DFT results

Hf3N6Y2 [C2/m, no. 12] by r2SCAN -> ΔE_f -1.9 eV atom⁻¹
AuGe7O48V16 [P1, no. 1] by r²SCAN+U -> ΔE_f -2.2 eV atom⁻¹
As5GaIn4 [R3m, no. 160] by r²SCAN+rVV10 -> ΔE_f -0.4 eV atom⁻¹
CMgN3Zr3 [Pm-3m, no. 221] by r2SCAN -> ΔE_f -1.6 eV atom⁻¹
AlGa2Se3 [P-3c1, no. 165] by r2SCAN -> ΔE_f -0.8 eV atom⁻¹
Ca8F48Pa7Te [Fm-3m, no. 225] by PBEsol -> ΔE_f -3.7 eV atom⁻¹
As2MgZr [P-3m1, no. 164] by r2SCAN -> ΔE_f -1.0 eV atom⁻¹
Be2GeP4Si [I-4, no. 82] by HSE06 -> ΔE_f -0.4 eV atom⁻¹
Br4Sb2Se [P1, no. 1] by r²SCAN+rVV10 -> ΔE_f -0.6 eV atom⁻¹
In8NiTe6 [Fm-3m, no. 225] by r2SCAN -> ΔE_f -0.2 eV atom⁻¹
Ir2Mo3O12 [P213, no. 198] by r²SCAN+U -> ΔE_f -1.6 eV atom⁻¹
Mg15O48RuTi16 [P1, no. 1] by r2SCAN -> ΔE_f -3.1 eV atom⁻¹
NaMo2O4F5 [Ama2] by HSE06+D3 -> ΔE_f -2.3 eV atom⁻¹
N3TaTi [R3c, no. 161] by r2SCAN -> ΔE_f -1.3 eV atom⁻¹
Al2Te3 [Cc, no. 9] by r²SCAN+rVV10 -> ΔE_f -0.5 eV atom⁻¹ [observed: Al2Te3 (phase not stated): formation enthalpy -78 kcal/mol, or -0.676 eV/atom (298 K, combustion microbomb calorimetry)]
Fe2NiSiTi2 [Cmcm, no. 63] by r2SCAN -> ΔE_f -0.5 eV atom⁻¹